Simulation summary

With DFT (r2SCAN), we obtain for CdZn4SeTe4 (R3m) a formation energy of -0.58 eV/atom.

Calculations on Nb2WMoC4 (P3m1) with hybrid DFT (HSE06) (remark: doubtful: it includes the strain energy of another functional's geometry) yield a formation energy of -0.19 eV/atom.

With MACE-MPA-0 (machine-learned potential), we obtain for Cd5ZnS3Se3 (R3) a formation energy of -0.64 eV/atom.

With PET-OMat-S (machine-learned potential), we obtain for Mg3Y6Al2In (Immm) a formation energy of -0.32 eV/atom.

With LDA+SOC, we obtain for Hf2SiB6 (P6/mmm) a formation energy of -0.44 eV/atom.

With DFT (r2SCAN), we obtain for TaV2C (P6_3/mmc) a formation energy of -0.35 eV/atom.

Calculations on In3Ga2As2Bi3 (R3m) with r2SCAN+SOC yield a formation energy of -0.14 eV/atom.

With OFR2, we obtain for SrAuIn2Ge (I4mm) a formation energy of -0.53 eV/atom.

Calculations on Ti3Ru2Ir (P4/mmm) with N12 yield a formation energy of -0.74 eV/atom.

With hybrid DFT (HSE06), we obtain for Lu2WO6 (I-42m) a formation energy of -3.00 eV/atom.

Calculations on Ru2IrAg (Pmmm) with DFT (PBEsol) yield a formation energy of 0.37 eV/atom.

Calculations on TiZrBi (I4/mmm) with WC yield a formation energy of -0.20 eV/atom.

With MACE-MPA-0 (machine-learned potential), we obtain for CsKRb2Ag4Te4 (I4mm) a formation energy of -0.63 eV/atom.

With BEEF-vdW, we obtain for SrRhSb (P6_3/mmc) a formation energy of -0.70 eV/atom.

Calculations on Li2InBiCl6 (R-3) with DFT (PBEsol) yield a formation energy of -1.33 eV/atom.

With DFT (LDA), we obtain for Y2Ni2Si (Immm) (remark: doubtful: it includes the strain energy of another functional's geometry) a formation energy of -0.66 eV/atom.

Calculations on half-Heusler ScRhTe with RPA@r2SCAN yield a formation energy of -1.13 eV/atom.

With BEEF-vdW, we obtain for Y3HfZr2P6 (C2/m) a formation energy of -1.49 eV/atom.

Calculations on Ba3Hf2TiP6 (C2/m) with hybrid DFT (HSE06) yield a formation energy of -1.19 eV/atom.

Calculations on Ir2RhTe3S6 (C2/m) with DFT (r2SCAN) yield a formation energy of -0.31 eV/atom.

With r2SCAN+D4, we obtain for LiCd2GaS4 (I-42m) a formation energy of -1.05 eV/atom.

Calculations on Ti2InGa (P4/mmm) with DFT (r2SCAN) yield a formation energy of -0.40 eV/atom.

With DFT (PBEsol), we obtain for RuNi3Ge2 (P4mm) a formation energy of -0.25 eV/atom.

Calculations on MgZn3O4 (R-3m) with DFT (PBEsol) yield a formation energy of -1.74 eV/atom.